At the LDA level, O-deficient, Al-doped monoclinic Hf0.25Zr0.75O2 (P21/c), 12.5% of cation sites holding Al and 3.12% of O sites empty for charge neutrality (zero pressure, one Zr21Hf7Al4O62 SQS) (remark: not checked against measurements; a more distorted form of the stress-free polar phase is lower) shows an energy referenced to the polar Pca21 structure of -47.1 meV per formula unit.
At the r2SCAN+rVV10 level, holmium-doped tetragonal ZrO2 (space group P42/nmc) with Ho on 12.5% of its cation sites and compensating vacancies on 3.12% of its O sites (zero pressure, one Zr28Ho4O62 SQS) (remark: this method missed its lab check; a more distorted form of the stress-free polar phase is lower) shows an energy referenced to the polar Pca21 structure of -52.8 meV per formula unit.
At the PBEsol level, Hf0.5Zr0.5O2 with the monoclinic P21/c structure and dual cation substitution by La (6.25%) and W (3.12%) (zero pressure, one Zr15Hf14La2WO64 SQS) (remark: not checked against measurements) shows an energy referenced to the polar Pca21 structure of -35.0 meV per formula unit.
According to r2SCAN, scandium- and phosphorus-codoped HfO2, space group Pbcn (No. 60), cation-site fractions 9.38% Sc and 9.38% P (zero pressure, one Hf26Sc3P3O64 SQS) (remark: not checked against measurements) has an energy referenced to the polar Pca21 structure of 49.2 meV per formula unit.
At the LDA level, tetragonal (P42/nmc) Hf0.5Zr0.5O2 with Al on 3.12% of the cation sites, Gd on 3.12% of the cation sites and compensating vacancies on 1.56% of the O sites (stress-free, one quasi-random Hf15Zr15AlGdO63 cell) (remark: the same calculation in r2SCAN+rVV10 missed its lab check) shows an energy referenced to the polar Pca21 structure of -1.3 meV per formula unit.
At the r2SCAN+rVV10 level, non-polar orthorhombic (Pbcn) ZrO2 with Se on 6.25% of the anion sites (stress-free, Zr32O60Se4 cell) (remark: not checked against measurements) shows an energy referenced to the polar Pca21 structure of 44.5 meV per formula unit.
At the PBEsol level, Ga,V co-doped antipolar orthorhombic Pbca ZrO2 with 3.12% Ga and 3.12% V on the cation sites (zero pressure, one Zr30GaVO64 SQS) (remark: not checked against measurements) shows an energy referenced to the polar Pca21 structure of 0.2 meV per formula unit.
According to LDA, Sc-substituted Pbca Hf0.75Zr0.25O2 (antipolar orthorhombic), Sc/(all cations) = 12.5%, compensating O vacancy site fraction = 3.12% (zero pressure, one Hf21Zr7Sc4O62 SQS) (remark: not checked against measurements) has an energy referenced to the polar Pca21 structure of -4.5 meV per formula unit.
According to HSE06 on r2SCAN+rVV10 geometries, calcium- and molybdenum-codoped HfO2, space group Pbcn (No. 60), cation-site fractions 3.12% Ca and 3.12% Mo (zero pressure, one Hf30CaMoO64 SQS) (remark: not checked against measurements) has an energy referenced to the polar Pca21 structure of -13.5 meV per formula unit.
At the LDA level, cation-anion co-doped ZrO2 (La on 6.25% of metal sites, H on 3.12% of anion sites) in the antipolar orthorhombic Pbca phase (zero pressure, one Zr30La2O62H2 SQS) (remark: not checked against measurements) shows an energy referenced to the polar Pca21 structure of -7.2 meV per formula unit.
According to PBEsol, Gd-substituted Pbca Hf0.75Zr0.25O2 (antipolar orthorhombic), Gd/(all cations) = 6.25%, compensating O vacancy site fraction = 1.56% (zero pressure, one Hf23Zr7Gd2O63 SQS) (remark: not checked against measurements) has an energy referenced to the polar Pca21 structure of -10.2 meV per formula unit.
At the r2SCAN+rVV10 level, Ga-doped orthorhombic Pbcn Hf0.75Zr0.25O2 with 12.5% of cation sites doped and charge-compensating O vacancies on 3.12% of O sites (zero pressure, one Hf21Zr7Ga4O62 SQS) (remark: not checked against measurements) shows an energy referenced to the polar Pca21 structure of 62.9 meV per formula unit.
At the r2SCAN level, monoclinic (P21/c) Hf0.25Zr0.75O2 with Y on 6.25% of the cation sites and compensating vacancies on 1.56% of the O sites (stress-free, one quasi-random Zr23Hf7Y2O63 cell) (remark: not checked against measurements) shows an energy referenced to the polar Pca21 structure of -45.1 meV per formula unit.
At the LDA level, ZrO2 with the monoclinic P21/c structure and dual cation substitution by Mg (3.12%) and W (3.12%) (zero pressure, one Zr30MgWO64 SQS) (remark: not checked against measurements) shows an energy referenced to the polar Pca21 structure of -38.0 meV per formula unit.
According to r2SCAN+rVV10, t-ZrO2 (space group P42/nmc) co-doped with 12.5% Y and 6.25% Ge on cation sites plus 3.12% compensating V_O per O site (zero pressure, one Zr26Y4Ge2O62 SQS) (remark: this method missed its lab check; the polar phase is strongly distorted) has an energy referenced to the polar Pca21 structure of -53.3 meV per formula unit.
At the PBEsol level, t-phase (P42/nmc) Hf0.5Zr0.5O2 with Si dopants on 6.25% of cation sites and non-charge-compensating vacancies on 1.56% of O sites (zero pressure, one Hf15Zr15Si2O63 SQS) (remark: the same calculation in r2SCAN+rVV10 missed its lab check; the tetragonal cell is distorted, and is tetragonal only on average) shows an energy referenced to the polar Pca21 structure of -8.8 meV per formula unit.
According to HSE06 on r2SCAN+rVV10 geometries, Ca,W co-doped antipolar orthorhombic Pbca ZrO2 with 3.12% Ca and 3.12% W on the cation sites (zero pressure, one Zr30CaWO64 SQS) (remark: not checked against measurements) has an energy referenced to the polar Pca21 structure of -7.3 meV per formula unit.
According to r2SCAN, ZrO2 with the monoclinic P21/c structure and dual cation substitution by La (9.38%) and V (9.38%) (zero pressure, one Zr26La3V3O64 SQS) (remark: not checked against measurements; the polar phase is strongly distorted) has an energy referenced to the polar Pca21 structure of 9.4 meV per formula unit.
According to r2SCAN, antipolar orthorhombic (Pbca) ZrO2 with Nb on 6.25% of the cation sites and N on 3.12% of the anion sites (stress-free, one quasi-random Zr30Nb2O62N2 cell) (remark: not checked against measurements) has an energy referenced to the polar Pca21 structure of -5.6 meV per formula unit.
According to PBEsol, yttrium- and chlorine-doped ZrO2 in the nonpolar Pbcn o-phase (6.25% of cation sites and 3.12% of anion sites, respectively) (zero pressure, one Zr30Y2O62Cl2 SQS) (remark: not checked against measurements) has an energy referenced to the polar Pca21 structure of 79.3 meV per formula unit.
According to PBEsol, tetragonal (P42/nmc) ZrO2 with Al on 3.12% of the cation sites and Cl on 1.56% of the anion sites (stress-free, one quasi-random Zr31AlO63Cl cell) (remark: the same calculation in r2SCAN+rVV10 missed its lab check) has an energy referenced to the polar Pca21 structure of 19.6 meV per formula unit.
According to HSE06 on r2SCAN+rVV10 geometries, antipolar orthorhombic (Pbca) ZrO2 with Y on 6.25% of the cation sites and H on 3.12% of the anion sites (stress-free, one quasi-random Zr30Y2O62H2 cell) (remark: not checked against measurements) has an energy referenced to the polar Pca21 structure of -3.9 meV per formula unit.
According to HSE06 on r2SCAN+rVV10 geometries, Al-substituted Pbca Hf0.75Zr0.25O2 (antipolar orthorhombic), Al/(all cations) = 6.25%, compensating O vacancy site fraction = 1.56% (zero pressure, one Hf23Zr7Al2O63 SQS) (remark: not checked against measurements) has an energy referenced to the polar Pca21 structure of 5.7 meV per formula unit.
According to HSE06 on r2SCAN+rVV10 geometries, t-phase ZrO2 (space group P42/nmc) with 6.25 cation% La and 3.12 cation% Mo (zero pressure, one Zr29La2MoO64 SQS) (remark: the same calculation in r2SCAN+rVV10 missed its lab check) has an energy referenced to the polar Pca21 structure of -4.5 meV per formula unit.